DFT results

Formula, Space group, Case, Theory, Lowest optical phonon at the zone centre (negative if imaginary) [cm⁻¹]
SnO2, #136, on the lattice of WO2, DFT (PBE), -84.04
NaYAsBr, P4/mmm, "-3% biaxial strain in the (001) plane, other dimensions held", optB88-vdW, 62.72